Relaxed structures from a DFT study of these cases:
- an N vacancy with added O near the interface of SiO2 on Si3N4
- an N vacancy near the interface of SiO2 on Si3N4

They can include metastable forms and reference structures, such as a clean host or a free molecule. Learned potentials proposed many of the starting structures, and made any amorphous part.

A periodic cell (H11N80O76Si97, net moment 1 μB), relaxed in r2SCAN:
264
Lattice="11.3 0 0 0 11.3 0 0.0291 0.0511 25.4063" pbc="T T T"
O 6.31 10.128 0.126
Si 6.892 8.613 0.23
N 1.806 6.45 0.323
Si 3.229 9.715 0.297
O 10.532 10.579 0.304
O 8.978 5.92 0.379
N 10.733 7.852 0.405
Si 9.645 2.231 0.663
O 5.006 5.909 0.785
N 4.2 8.349 0.8
O 11.107 2.914 0.896
N 1.689 9.25 0.86
Si 1.179 1.991 1.038
Si 6.135 4.784 1.077
N 3.787 11.131 1.082
N 8.323 3.083 1.276
Si 3.492 3.812 1.316
Si 5.521 10.898 1.273
Si 10.021 6.614 1.4
N 6.28 1.025 1.607
O 2.573 2.522 1.672
N 5.1 3.498 1.721
N 9.274 0.847 1.807
N 6.646 7.952 1.813
Si 1.534 6.113 1.944
Si 10.635 11.111 1.869
N 11.21 5.489 1.982
Si 7.791 1.581 2.061
N 0.692 0.864 2.202
N 2.727 4.948 2.323
N 7.122 5.267 2.421
Si 5.045 8.397 2.358
Si 1.316 9.172 2.558
Si 5.532 2.14 2.719
Si 8.052 3.878 2.787
N 10.993 9.752 2.837
N 5.219 10.036 2.791
Si 7.409 6.911 2.936
N 9.165 7.106 2.887
H 10.278 9.038 2.935
Si 3.77 10.999 2.879
N 1.484 7.522 3.057
N 7.092 2.532 3.399
Si 10.989 4.598 3.439
H 3.637 6.854 3.431
N 2.393 10.161 3.501
N 4.322 1.244 3.63
N 0.888 3.409 3.725
N 9.504 3.823 3.724
N 4.41 7.458 3.661
Si 0.717 1.678 3.814
Si 2.393 4.223 3.835
H 9.736 1.861 4.071
N 10.469 1.268 4.428
Si 9.67 6.706 4.519
N 11.171 5.977 4.627
N 6.828 7.358 4.562
N 2.424 5.646 4.723
Si 1.353 6.898 4.708
N 1.964 1.123 4.891
N 3.445 3.502 4.977
Si 3.53 1.841 5.099
N 8.451 5.534 5.086
Si 5.243 7.18 5.135
Si 1.892 10.696 5.083
H 7.415 2.44 5.192
Si 9.033 3.999 5.443
N 0.323 10.4 5.655
Si 10.275 0.299 5.762
N 9.267 7.762 5.826
Si 7.791 6.817 5.897
N 8.06 2.693 5.952
Si 3.314 4.961 5.951
N 4.872 5.641 6.01
N 1.858 7.677 6.198
N 3.062 10.123 6.234
N 8.908 10.677 6.256
H 10.849 4.983 6.367
H 5.536 10.656 6.425
N 5.065 8.252 6.523
N 10.166 4.288 6.649
N 4.162 1.519 6.689
Si 3.358 8.5 6.782
Si 9.285 9.073 6.862
Si 4.263 11.115 6.97
N 10.725 0.84 7.299
N 2.292 5.141 7.368
Si 5.791 5.248 7.427
N 7.012 6.521 7.372
Si 0.355 10.63 7.362
Si 7.459 2.468 7.541
N 6.052 3.519 7.645
Si 1.837 6.768 7.727
N 7.695 9.141 7.717
Si 7.973 10.876 7.741
Si 6.34 8.103 7.81
N 6.787 0.849 7.915
N 10.746 9.272 7.913
N 1.623 0.204 8.145
Si 4.658 2.537 8.096
Si 10.238 3.783 8.241
N 0.576 3.151 8.264
N 3.173 7.671 8.314
Si 0.518 1.488 8.397
N 8.916 2.694 8.499
Si 1.951 4.047 8.636
N 4.198 10.827 8.699
N 3.249 3.061 8.903
N 4.902 5.518 8.85
N 0.575 6.917 8.909
Si 5.643 0.364 9.231
N 8.852 11.137 9.2
Si 0.206 8.568 9.253
Si 4.303 7 9.439
N 5.659 8.099 9.408
Si 2.574 10.947 9.438
Si 9.388 1.44 9.583
N 10.199 4.852 9.584
H 5.277 4.957 9.608
N 5.091 1.85 9.72
N 1.652 9.524 9.836
N 11.07 1.268 9.957
H 9.39 4.747 10.18
N 1.701 4.814 10.171
Si 0.235 5.723 10.195
N 6.423 10.646 10.312
Si 3.562 2.281 10.446
N 2.4 0.966 10.702
Si 8.009 11.172 10.69
N 10.838 8.64 10.828
Si 5.803 9.125 10.763
N 8.428 1.565 10.978
N 3.836 6.504 11.039
H 8.723 7.019 11.082
Si 0.612 0.859 11.366
Si 2.929 5.023 11.355
Si 1.092 9.191 11.413
O 4.319 9.063 11.47
N 3.682 3.473 11.74
N 11.144 6.239 11.826
Si 9.93 7.518 11.758
O 6.793 8.794 12.031
N 0.797 10.646 12.218
Si 3.711 7.743 12.255
N 8.535 10.765 12.286
N 1.975 8.041 12.394
Si 9.051 1.164 12.498
N 10.757 1.589 12.599
O 2.23 5.425 12.781
O 5.428 4.967 12.95
Si 1.126 6.601 12.927
Si 7.196 10.026 13.058
N 5.913 11.216 13.195
Si 4.513 3.644 13.307
N 9.609 8.173 13.301
H 10.22 8.957 13.512
O 3.052 10.422 13.553
O 8.08 1.725 13.681
O 5.574 2.514 13.737
N 4.67 7.403 13.733
Si 1.454 10.578 13.772
Si 5.92 6.177 13.912
O 7.428 6.835 13.902
Si 6.559 1.29 14.051
Si 0.105 1.876 14.133
O 1.079 3.153 14.25
Si 4.436 10.999 14.158
O 1.054 0.619 14.531
O 0.79 6.795 14.515
Si 8.413 8.012 14.504
O 3.529 3.772 14.636
O 0.855 9.389 14.674
N 7.522 9.486 14.675
O 10.238 1.999 15.225
O 6.032 5.36 15.317
Si 4.461 8.206 15.283
N 4.886 9.852 15.346
Si 2.175 3.342 15.448
Si 1.324 8.036 15.428
O 6.585 0.656 15.58
O 2.916 7.979 15.634
Si 6.478 10.312 15.825
O 9.141 7.835 15.942
O 2.362 1.922 16.27
O 5.446 7.533 16.419
O 1.486 4.431 16.488
Si 6.202 6.115 16.73
Si 10.237 1.921 16.83
O 10.386 5.782 16.854
O 0.783 8.137 16.942
Si 9.238 6.857 17.227
O 0.093 0.923 17.327
O 8.757 1.483 17.253
O 7.715 6.266 17.304
Si 1.701 0.872 17.377
Si 0.138 4.682 17.407
O 6.551 10.074 17.429
O 1.969 10.535 17.42
O 10.561 3.34 17.491
O 5.43 5.18 17.759
Si 1.224 9.224 18.087
O 4.73 2.797 18.331
O 7.329 3.337 18.535
Si 8.011 1.864 18.627
O 4.456 0.15 18.702
O 2.32 1.509 18.733
Si 5.825 3.942 18.705
O 9.623 7.558 18.653
O 11.113 9.714 18.727
Si 5.956 10.84 18.739
O 0.504 5.096 18.913
O 6.83 0.856 18.96
Si 3.893 1.632 19.094
O 2.117 8.402 19.189
Si 9.989 8.876 19.544
O 9.106 1.597 19.781
O 8.591 9.638 19.815
O 6.067 9.9 20.057
O 5.766 4.613 20.17
O 3.861 6.555 20.182
Si 0.744 4.963 20.502
Si 2.531 7.46 20.465
O 3.977 2.118 20.634
O 1.862 3.801 20.678
O 1.341 6.428 20.916
Si 7.43 9.867 20.94
O 10.641 8.755 21.04
Si 4.859 5.609 21.066
Si 9.021 1.02 21.296
O 10.682 4.542 21.332
Si 3.159 3.235 21.469
O 10.306 0.088 21.605
O 7.74 11.339 21.589
O 2.917 8.437 21.711
O 4.003 4.541 21.945
O 5.811 6.542 21.957
O 8.978 2.417 22.118
O 7.34 8.698 22.054
Si 10.881 9.968 22.124
O 1.162 10.259 22.356
Si 10.081 3.549 22.507
O 2.689 2.435 22.769
Si 6.838 7.379 22.876
O 11.318 2.648 23.004
Si 2.22 9.19 22.95
O 8.105 6.438 23.264
O 10.158 9.464 23.476
Si 1.451 2.906 23.662
O 1.482 4.591 23.717
O 9.398 4.326 23.758
O 1.296 8.13 23.77
O 3.697 6.527 23.989
O 3.249 9.809 24.052
Si 8.344 5.344 24.449
N 6.134 7.761 24.389
Si 2.559 5.483 24.559
H 9.533 1.789 24.703
O 1.563 1.851 24.891
O 6.927 4.739 25.012
Si 4.719 7.15 25.123
Si 9.982 9.262 25.065
O 3.371 4.216 25.172
O 8.46 8.888 25.329
Si 1.09 7.972 25.361

A periodic cell (H11N80O76Si97, charge -1), relaxed in r2SCAN:
264
Lattice="11.3 0 0 0 11.3 0 0.0291 0.0511 25.4063" pbc="T T T"
O 6.319 10.133 0.13
Si 6.897 8.616 0.231
N 1.816 6.457 0.332
Si 3.235 9.716 0.302
O 10.535 10.577 0.301
O 8.997 5.913 0.358
N 10.739 7.85 0.401
Si 9.645 2.233 0.667
O 5.021 5.909 0.777
N 4.208 8.351 0.803
O 11.103 2.921 0.904
N 1.694 9.252 0.864
Si 1.176 1.995 1.034
Si 6.148 4.781 1.07
N 3.794 11.132 1.084
N 8.324 3.083 1.279
Si 3.497 3.814 1.314
Si 5.527 10.899 1.279
Si 10.03 6.606 1.394
N 6.285 1.027 1.609
O 2.579 2.518 1.649
N 5.107 3.498 1.714
N 9.276 0.845 1.801
N 6.655 7.954 1.811
Si 10.64 11.11 1.868
N 11.218 5.483 1.978
Si 1.541 6.113 1.953
Si 7.795 1.583 2.066
N 0.697 0.864 2.196
N 2.732 4.943 2.326
N 7.136 5.266 2.411
Si 5.055 8.396 2.362
Si 1.322 9.171 2.565
Si 5.536 2.143 2.721
Si 8.061 3.878 2.797
N 10.998 9.751 2.834
N 5.225 10.036 2.793
Si 7.42 6.909 2.933
N 9.176 7.1 2.878
H 10.283 9.039 2.943
Si 3.774 11.001 2.885
N 1.488 7.521 3.063
N 7.095 2.534 3.402
Si 11 4.589 3.438
H 3.644 6.85 3.424
N 2.399 10.16 3.502
N 4.324 1.25 3.627
N 0.9 3.401 3.719
N 9.518 3.806 3.725
N 4.425 7.445 3.652
Si 0.726 1.67 3.818
Si 2.402 4.223 3.846
H 9.751 1.862 4.085
N 10.479 1.253 4.428
Si 9.687 6.696 4.514
N 11.184 5.963 4.621
N 6.841 7.344 4.553
N 2.437 5.65 4.723
Si 1.36 6.897 4.722
N 1.974 1.115 4.888
N 3.437 3.5 4.995
Si 3.535 1.838 5.109
N 8.471 5.521 5.071
Si 5.253 7.161 5.131
Si 1.902 10.688 5.096
H 7.433 2.424 5.209
Si 9.05 3.988 5.456
N 0.331 10.397 5.662
Si 10.283 0.296 5.777
N 9.292 7.75 5.82
Si 7.811 6.804 5.886
N 8.086 2.672 5.96
Si 3.305 4.967 5.973
N 4.878 5.622 5.997
N 1.855 7.681 6.204
N 3.08 10.114 6.228
N 8.925 10.66 6.261
H 10.844 4.986 6.412
H 5.55 10.64 6.418
N 5.077 8.237 6.502
N 4.181 1.507 6.68
N 10.166 4.28 6.676
Si 3.373 8.489 6.787
Si 9.318 9.059 6.873
Si 4.281 11.105 6.969
N 10.727 0.84 7.311
N 7.031 6.489 7.345
N 2.261 5.156 7.372
Si 5.806 5.221 7.412
Si 0.366 10.632 7.372
Si 7.476 2.438 7.554
N 6.075 3.494 7.631
N 7.719 9.109 7.697
Si 7.978 10.846 7.748
Si 1.825 6.791 7.758
Si 6.362 8.073 7.788
N 6.794 0.819 7.921
N 10.773 9.277 7.943
N 1.635 0.222 8.125
Si 4.679 2.52 8.095
N 0.583 3.142 8.302
Si 10.246 3.767 8.276
N 3.186 7.67 8.315
Si 0.514 1.48 8.426
N 8.928 2.668 8.52
Si 1.959 4.056 8.653
N 4.197 10.822 8.688
N 4.898 5.488 8.812
N 3.277 3.083 8.883
N 0.584 6.969 8.962
N 8.841 11.1 9.215
Si 5.644 0.317 9.258
Si 0.242 8.629 9.329
Si 4.329 6.973 9.441
N 5.699 8.042 9.357
Si 2.584 10.989 9.431
Si 9.372 1.403 9.613
N 10.225 4.846 9.601
H 5.239 4.912 9.573
N 5.099 1.827 9.708
N 1.681 9.593 9.876
N 11.063 1.225 9.985
H 9.342 4.938 10.084
N 1.714 4.831 10.177
Si 0.249 5.745 10.223
N 6.384 10.554 10.328
Si 3.583 2.308 10.436
N 2.408 1.018 10.661
Si 7.968 11.111 10.695
Si 5.723 8.961 10.814
N 10.896 8.754 10.913
N 8.376 1.525 10.981
N 3.9 6.498 11.035
H 8.786 7.132 11.074
Si 0.642 0.869 11.399
Si 2.962 5.062 11.361
Si 1.194 9.248 11.495
N 3.71 3.489 11.721
N 11.15 6.276 11.841
Si 9.987 7.591 11.796
O 6.839 8.762 12.05
N 2.055 7.972 12.229
Si 3.927 7.953 12.178
N 1.033 10.73 12.33
N 8.546 10.735 12.285
Si 9.014 1.133 12.497
N 10.71 1.568 12.608
O 2.221 5.386 12.78
O 3.783 9.557 12.761
O 5.556 4.866 12.945
Si 1.208 6.645 12.874
Si 7.221 9.992 13.059
N 5.933 11.181 13.192
Si 4.535 3.62 13.285
N 9.647 8.232 13.349
H 10.155 9.101 13.487
O 8.053 1.663 13.713
O 5.489 2.409 13.747
N 4.797 7.308 13.714
Si 4.419 10.581 13.786
Si 6.02 6.101 13.897
O 7.535 6.779 13.923
Si 1.673 10.86 13.912
O 3.149 0.296 13.996
Si 6.52 1.238 14.072
O 1.186 2.974 14.131
Si 11.31 1.871 14.162
O 0.883 6.926 14.462
Si 8.431 8.022 14.529
O 3.553 3.79 14.619
O 0.641 0.488 14.732
O 1.616 9.453 14.666
N 7.504 9.479 14.69
N 4.809 9.759 15.249
O 10.219 2.313 15.255
O 6.14 5.276 15.312
Si 4.565 8.061 15.258
Si 2.201 3.281 15.37
Si 1.59 8.036 15.416
O 6.475 0.624 15.598
O 3.103 7.628 15.799
Si 6.363 10.276 15.787
O 9.126 7.874 15.991
O 2.386 1.889 16.233
O 1.433 4.338 16.397
O 5.662 7.514 16.371
Si 6.324 6.061 16.704
Si 10.21 2.058 16.845
O 10.497 5.852 16.81
O 0.86 8.254 16.845
O 8.737 1.543 17.213
Si 9.298 6.852 17.222
O 0.07 1.06 17.342
O 7.83 6.151 17.313
Si 1.677 0.94 17.377
Si 0.168 4.697 17.383
O 6.405 10.043 17.401
O 1.947 10.618 17.475
O 10.485 3.441 17.608
O 5.488 5.2 17.755
Si 1.219 9.274 18.06
O 4.728 2.827 18.336
Si 7.996 1.853 18.605
O 7.323 3.329 18.59
O 4.417 0.183 18.744
O 2.302 1.604 18.725
Si 5.83 3.962 18.713
O 9.663 7.531 18.671
O 11.087 9.722 18.692
Si 5.902 10.838 18.719
O 6.826 0.826 18.904
O 0.617 5.134 18.867
Si 3.872 1.677 19.097
O 2.088 8.433 19.18
Si 9.993 8.874 19.532
O 9.101 1.555 19.744
O 8.582 9.616 19.802
O 6.049 9.907 20.045
O 5.745 4.638 20.176
O 3.843 6.583 20.176
Si 2.512 7.493 20.449
Si 0.756 4.991 20.468
O 3.973 2.155 20.641
O 1.858 3.826 20.697
O 1.328 6.458 20.914
Si 7.417 9.872 20.915
O 10.653 8.776 21.029
Si 4.842 5.641 21.061
Si 9.019 1.02 21.268
O 10.678 4.559 21.275
Si 3.158 3.266 21.48
O 7.736 0.043 21.566
O 10.303 0.098 21.609
O 2.905 8.462 21.702
O 3.992 4.579 21.956
O 5.797 6.574 21.952
O 7.331 8.717 22.048
O 8.981 2.432 22.068
Si 10.88 9.978 22.123
O 1.157 10.275 22.375
Si 10.081 3.568 22.456
O 2.695 2.463 22.782
Si 6.832 7.398 22.869
O 11.32 2.675 22.965
Si 2.219 9.201 22.954
O 8.099 6.454 23.253
O 10.158 9.462 23.472
Si 1.439 2.925 23.656
O 9.394 4.342 23.709
O 1.472 4.607 23.731
O 1.302 8.135 23.774
O 3.698 6.538 23.992
O 3.253 9.814 24.055
Si 8.35 5.35 24.428
N 6.135 7.772 24.387
Si 2.562 5.492 24.564
H 9.541 1.804 24.7
O 1.532 1.859 24.878
O 6.938 4.739 25
Si 4.725 7.155 25.124
Si 9.987 9.26 25.062
O 3.378 4.226 25.17
O 8.465 8.887 25.324
Si 1.097 7.976 25.366

A periodic cell (H11N80O76Si97, charge +1), relaxed in r2SCAN:
264
Lattice="11.3 0 0 0 11.3 0 0.0291 0.0511 25.4063" pbc="T T T"
O 6.299 10.149 0.133
Si 6.869 8.629 0.234
N 1.792 6.471 0.33
Si 3.211 9.736 0.301
O 10.504 10.591 0.315
O 8.994 5.9 0.368
N 10.717 7.867 0.419
Si 9.628 2.256 0.679
O 4.988 5.93 0.788
N 4.183 8.369 0.806
O 11.082 2.948 0.933
N 1.671 9.27 0.867
Si 1.152 2.017 1.05
Si 6.12 4.806 1.077
N 3.772 11.152 1.085
N 8.299 3.101 1.285
Si 3.477 3.831 1.316
Si 5.507 10.918 1.277
Si 10.009 6.619 1.4
N 6.263 1.045 1.616
O 2.554 2.542 1.67
N 5.085 3.518 1.723
N 9.261 0.87 1.823
N 6.627 7.971 1.823
Si 1.526 6.132 1.95
Si 10.617 11.127 1.876
N 11.203 5.509 1.994
Si 7.774 1.598 2.071
N 0.675 0.883 2.214
N 2.718 4.967 2.331
N 7.106 5.288 2.429
Si 5.028 8.42 2.362
Si 1.299 9.192 2.563
Si 5.516 2.163 2.722
Si 8.033 3.897 2.793
N 5.202 10.057 2.797
Si 7.394 6.931 2.941
N 9.15 7.111 2.897
H 10.265 9.052 2.933
N 10.978 9.771 2.851
Si 3.754 11.02 2.878
N 1.474 7.542 3.066
N 7.075 2.552 3.413
Si 10.979 4.614 3.442
H 3.627 6.878 3.453
N 2.379 10.181 3.507
N 4.303 1.266 3.632
N 0.878 3.427 3.74
N 9.49 3.846 3.73
N 4.4 7.485 3.679
Si 0.705 1.697 3.821
Si 2.383 4.242 3.841
H 9.714 1.847 4.065
N 10.46 1.286 4.446
Si 9.657 6.716 4.529
N 11.16 5.993 4.64
N 6.826 7.379 4.581
N 2.415 5.667 4.732
Si 1.339 6.917 4.709
N 1.95 1.141 4.907
N 3.435 3.521 4.989
Si 3.519 1.859 5.098
N 8.44 5.545 5.12
Si 5.24 7.203 5.143
Si 1.885 10.714 5.085
H 7.418 2.449 5.198
Si 9.033 4.009 5.447
N 0.319 10.405 5.669
Si 10.274 0.307 5.769
Si 7.785 6.836 5.919
N 9.265 7.772 5.852
N 8.066 2.697 5.96
Si 3.309 4.98 5.952
N 4.866 5.664 6.021
N 1.847 7.696 6.207
N 3.063 10.141 6.237
N 8.913 10.676 6.273
H 10.862 4.979 6.355
H 5.552 10.67 6.413
N 10.179 4.287 6.649
N 5.057 8.272 6.55
N 4.169 1.53 6.687
Si 3.344 8.52 6.783
Si 9.291 9.077 6.891
Si 4.278 11.126 6.958
N 10.724 0.851 7.31
N 2.284 5.161 7.374
Si 5.793 5.266 7.425
N 7.001 6.553 7.402
Si 0.353 10.641 7.369
Si 7.468 2.487 7.545
N 6.061 3.538 7.65
Si 1.824 6.784 7.726
Si 7.981 10.894 7.743
Si 6.323 8.136 7.825
N 7.69 9.161 7.76
N 6.795 0.863 7.923
N 10.757 9.289 7.955
N 1.625 0.211 8.145
Si 4.671 2.546 8.082
Si 10.248 3.799 8.243
N 0.583 3.158 8.284
N 3.161 7.684 8.321
Si 0.521 1.495 8.402
N 8.92 2.72 8.516
Si 1.959 4.058 8.629
N 4.217 10.836 8.697
N 3.265 3.081 8.89
N 4.907 5.535 8.852
N 0.585 6.945 8.94
Si 5.659 0.372 9.227
N 8.867 11.169 9.197
Si 0.242 8.598 9.29
Si 4.286 7.003 9.423
Si 2.592 10.973 9.424
N 5.601 8.146 9.464
Si 9.401 1.47 9.593
N 10.219 4.859 9.598
H 5.294 4.984 9.611
N 5.101 1.856 9.717
N 1.71 9.541 9.87
N 11.083 1.27 9.973
N 1.714 4.832 10.171
H 9.376 4.814 10.152
Si 0.249 5.739 10.202
N 6.454 10.65 10.319
Si 3.57 2.29 10.421
N 2.417 0.983 10.681
Si 8.053 11.19 10.685
Si 5.935 9.12 10.796
N 10.906 8.68 10.886
N 8.437 1.58 11
N 3.882 6.499 11.034
H 8.798 7.043 11.052
Si 2.933 5.012 11.348
Si 0.643 0.868 11.374
Si 1.165 9.222 11.455
N 3.673 3.475 11.72
N 11.183 6.261 11.844
Si 9.978 7.541 11.772
O 6.992 8.717 11.964
O 4.506 9.13 11.954
N 8.692 10.744 12.238
N 0.915 10.673 12.277
Si 3.748 7.563 12.354
N 2.068 8.042 12.41
Si 9.086 1.167 12.507
N 10.782 1.6 12.606
O 2.274 5.456 12.787
O 5.616 4.742 12.936
Si 1.157 6.626 12.941
Si 7.442 9.926 13.022
N 6.074 11.046 13.035
Si 4.533 3.538 13.262
N 9.613 8.182 13.319
Si 4.625 10.263 13.398
H 10.177 9.006 13.508
O 3.244 11.062 13.451
O 5.405 2.229 13.591
O 8.041 1.614 13.695
N 4.69 7.074 13.748
Si 1.667 10.732 13.796
Si 6.044 5.954 13.919
O 7.483 6.751 13.895
Si 6.506 1.141 13.97
Si 0.128 1.908 14.139
O 1.218 3.092 14.18
O 0.825 6.89 14.512
Si 8.437 7.939 14.54
O 0.939 0.581 14.617
O 3.617 3.753 14.624
O 1.508 9.423 14.693
N 7.569 9.432 14.666
N 4.848 9.539 14.927
O 10.275 2.204 15.207
O 6.209 5.162 15.328
Si 4.518 7.903 15.268
Si 2.259 3.294 15.428
O 6.381 0.515 15.477
Si 1.517 8.015 15.475
Si 6.305 10.179 15.674
O 3.043 7.604 15.815
O 9.143 7.768 15.973
O 2.439 1.869 16.237
O 5.644 7.396 16.333
O 1.539 4.366 16.458
Si 6.347 5.963 16.728
Si 10.253 1.997 16.808
O 10.514 5.781 16.821
O 0.818 8.229 16.898
O 8.755 1.556 17.146
O 0.094 0.953 17.248
Si 9.326 6.786 17.25
O 7.841 6.104 17.333
O 6.159 9.943 17.269
Si 1.7 0.892 17.371
Si 0.226 4.666 17.418
O 1.979 10.567 17.471
O 10.605 3.358 17.568
O 5.475 5.13 17.753
Si 1.223 9.256 18.112
O 4.688 2.787 18.36
Si 7.982 1.789 18.541
O 7.283 3.252 18.581
Si 5.837 10.771 18.645
O 6.841 0.7 18.692
O 2.265 1.573 18.729
Si 5.804 3.903 18.743
O 9.691 7.505 18.663
O 11.095 9.714 18.73
O 4.379 0.159 18.761
O 0.608 5.124 18.902
Si 3.832 1.645 19.133
O 2.102 8.402 19.196
Si 9.989 8.849 19.55
O 9.065 1.49 19.691
O 8.563 9.569 19.767
O 6.038 9.841 19.956
O 5.737 4.609 20.185
O 3.841 6.557 20.203
Si 0.748 4.979 20.509
Si 2.516 7.471 20.485
O 3.938 2.117 20.67
O 1.85 3.812 20.714
O 1.324 6.447 20.944
Si 7.385 9.841 20.868
O 10.623 8.747 21.049
Si 4.84 5.61 21.088
Si 8.981 0.995 21.233
O 10.66 4.552 21.287
Si 3.138 3.243 21.512
O 7.679 11.329 21.489
O 10.254 0.068 21.593
O 2.9 8.463 21.717
O 8.959 2.417 22.012
O 3.992 4.545 21.977
O 5.8 6.537 21.971
O 7.291 8.709 22.02
Si 10.851 9.966 22.131
O 1.13 10.272 22.358
Si 10.043 3.552 22.453
O 2.659 2.448 22.808
Si 6.817 7.4 22.877
O 11.28 2.668 22.982
Si 2.197 9.213 22.956
O 8.097 6.481 23.276
O 10.131 9.469 23.486
Si 1.401 2.924 23.67
O 9.334 4.32 23.697
O 1.444 4.609 23.733
O 1.276 8.15 23.777
O 3.672 6.545 23.991
O 3.225 9.834 24.056
Si 8.329 5.357 24.435
N 6.109 7.786 24.388
Si 2.534 5.5 24.562
H 9.533 1.815 24.716
O 1.496 1.867 24.898
O 6.912 4.766 25.014
Si 4.697 7.169 25.123
Si 9.959 9.272 25.076
O 3.35 4.236 25.174
O 8.441 8.888 25.343
Si 1.072 7.992 25.368
